crystal, system, functional, remark, result
"methylated amorphous SiO2 (a model of SiOCH), with 2.8 Si-CH3 and 1.4 OH per nm², carrying the product of O-H* + RuCpEt(CO)2 → O-RuEt(CO)2* + CpH", "reaction RuEt(CO)2* + H2 → RuH(CO)2* + C2H6, 1.45 nm² cell", ωB97M-V//r²SCAN+rVV10, not checked against measurements; one patch of a glass that a learned potential made; the adsorbed molecule has a nearly broken bond; the slab may have a lower form, barrier height measured from the adsorbed state 0.11 eV
amorphous Si3N4 with 4.3 NH2 and 4.3 NH per nm², "reaction NH2* + Si(OH)(OtBu)3 → C12H27O4Si* + NH3 (Si(OH)(OtBu)3 = tris(tert-butoxy)(hydroxy)silane), 1.16 nm² cell", HSE06-D3(BJ)//r²SCAN+rVV10, r2SCAN+rVV10 missed its lab check on barriers; a lower path may exist; crowded by its periodic images; its edge-sharing tetrahedra may be unusually reactive; one patch of a glass that a learned potential made; the slab has a lower form, "barrier height measured from the adsorbed state 1.25 eV; transition-state level, with the zero of energy at the separated reactants -0.33 eV"
"Si(100)-(2×1), with one F on each dimer atom", "etch step (*Ge)(*Si)(*SiF)SiF → the surface without it + SiF2(g) (SiF2 leaving, with its neighbour's F; Ge in place of one of the site's Si neighbours), 1.18 nm² cell", r²SCAN+rVV10, this method missed its lab check on barriers; a spin crossing wasn't calculated; for the first to leave a perfect terrace; the products lie above the transition state; the saddle covers only part of the step, "activation energy 4.06 eV; overall energy barrier, desorption included (largest energy rise from any state to any later state) 4.75 eV"
"Si0.5Ge0.5(100) with each Si–Ge dimer capped by OH at Si and H at Ge, alternating sides along the row", "etch step (*Ge)(*GeH)(*Si)Si(OH) + H2O(g) + H2O(g) → (*Ge)(*GeH)Si(OH)2 + *SiH + H2O(g) (H2O breaking the Si-Si back bond, with a second H2O as the proton's relay), scission of the 2.36 Å bond at the Si center initially coordinated by one O (1.66 Å), one Si (2.36 Å) and two Ge (2.40, 2.47 Å), 1.22 nm² cell", RPBE//r²SCAN+rVV10, r2SCAN+rVV10 missed its lab check on barriers; one random arrangement of the alloy, barrier height ΔE‡ above the adsorbed pre-reaction complex 2.01 eV; transition-state energy minus the sum of the isolated reactant energies 1.41 eV; E(TS) − E(adsorbed products) 1.39 eV
otherwise H-covered (000-1) surface of 4H-SiC, "reaction SiCl2(g) + CH3* → CH2(SiHCl2)* (insertion in a surface bond) at a surface C atom, H on an adjacent C, 0.98 nm² surface cell", r²SCAN+rVV10, not checked against measurements, ΔE‡ (from the adsorbed state) 1.76 eV; ΔE‡ measured from the infinitely separated reactants 1.40 eV; reverse activation barrier E_a(rev) 3.04 eV; overall energy barrier (largest rise from any state to a later one) 1.76 eV
bare (110) face of molybdenum, "reaction Mo(PhEt)2 → Mo(PhEt)* + PhEt* (Mo(PhEt)2 = bis(ethylbenzene)molybdenum) at a full inhibitor layer of butanethiol (bound by BuSH → C4H9S* + ½ H2; 5.9 per nm²), less one molecule per cell,, A = 1.54 nm² per cell", rev-vdW-DF2//r²SCAN+rVV10, "not checked against measurements; from a constrained structure, not a true saddle; the inhibitors move aside, over an unknown barrier", barrier height measured from the adsorbed state 8.72 eV
bare Cu(111), "reaction MoOCl4 → MoOCl3* + Cl* (dissociative adsorption), 0.88 nm² cell", RPBE//r²SCAN+rVV10, r2SCAN+rVV10 missed its lab check on barriers; a higher saddle may lie on the way; the saddle covers only a later part of the step, forward barrier from the beginning of the reaction path -0.01 eV; ΔE‡ measured from the infinitely separated reactants -0.39 eV; reverse activation barrier E_a(rev) 0.07 eV
otherwise hydrogen-covered germanium (001)-(2×1) surface, "reaction Cl* + H* → HCl(g) (recombinative desorption) at the two atoms of one dimer (Ge-Cl and Sn-H), A = 2.56 nm² per surface cell", RPBE//r²SCAN+rVV10, r2SCAN+rVV10 missed its lab check on barriers, "activation energy 1.34 eV; reverse activation barrier measured from the adsorbed final state 0.26 eV; overall activation energy, largest rise from any state to a later one, with desorption included 1.34 eV"
bare (0001) face of ruthenium, "reaction SiMe3(NHSiMe3) → Si2C5H16N* + CH3* (SiMe3(NHSiMe3) = hexamethyldisilazane), A = 1.01 nm² per cell", RPBE//r²SCAN+rVV10, r2SCAN+rVV10 missed its lab check on barriers, "barrier height measured from the adsorbed state 1.37 eV; transition-state level, with the zero of energy at the separated reactants 2.19 eV"
fluorinated m-HfO2(-111) with 18.3 F/nm², "ligand transfer F* + TiCl4 → Cl* + TiFCl3, which hands Cl to a top Hf atom (originally bonded to 5 F and 3 O; already with 1 Cl in place of as many F), surface area of 1.31 nm² per cell", RPBE//r²SCAN+rVV10, "r2SCAN+rVV10 missed its lab check on barriers; the saddle may be that of another motion; the starting surface has a lower form; the surface is metastable, as it has a lower form", "barrier height measured from the adsorbed state 0.39 eV; relative energy of the transition state, with the separated reactants as zero 1.72 eV; reverse barrier height referenced to an intermediate 0.12 eV"
"Ge(100)-(2×1) with one OH and one H per dimer, all OH on the same side of the dimer row", "reaction O-H* + GaMe3 → O-GaMe2* + CH4 (first ligand exchange), A = 1.28 nm² per surface cell", ωB97M-V//r²SCAN+rVV10 with a CCSD(T) cluster correction, r2SCAN+rVV10 missed its lab check on barriers, "ΔE‡ (from the adsorbed state) 1.22 eV; ΔE‡ measured from the infinitely separated reactants 0.11 eV; reverse activation barrier measured from the adsorbed final state 1.66 eV; overall activation energy, largest rise from any state to a later one, with desorption included 1.22 eV"
otherwise clean GaN(11-20), "reaction OH* → O* + H* (decomposition of an adsorbed fragment; the group's H moves to a surface N atom that is three or more bonds from its site, and its O atom bonds to a surface Ga atom that is two bonds from its site) at two bonded surface atoms (Ga-OH and N-H), in-plane supercell area of 1.14 nm²", RPBE//r²SCAN+rVV10, r2SCAN+rVV10 missed its lab check on barriers, "activation barrier (from the start of the path) 1.40 eV; reverse activation barrier E_a,r 0.12 eV"
"fluorinated bixbyite In2O3(111), F areal density 3.4 × 10¹⁴ cm⁻²", "ligand transfer F* + SOCl2 → Cl* + SOFCl, which hands Cl to a top In atom (originally bonded to 3 O and 3 F), surface area of 1.78 nm² per cell", ωB97M-V//r²SCAN+rVV10, r2SCAN+rVV10 missed its lab check on barriers; a higher saddle may lie on the way; the barrier may be largely the molecule's release from another site, "barrier height measured from the adsorbed state 1.41 eV; relative energy of the transition state, with the separated reactants as zero 0.43 eV; reverse reaction barrier with the products still adsorbed 0.28 eV"
bare rutile TiO2(110), "etch step CF4(g) → CF3 (on 1 O and 1 Ti) + F (on 1 Ti) (CF4 breaking its C-F bond), 1.15 nm² cell", rev-vdW-DF2//r²SCAN+rVV10, not checked against measurements; sensitive to the slab's thickness, "barrier height measured from the adsorbed state 2.25 eV; relative energy of the transition state, with the separated reactants as zero 1.98 eV; barrier height for the reverse reaction 3.54 eV; overall barrier (largest rise from any state to a later one) 2.25 eV"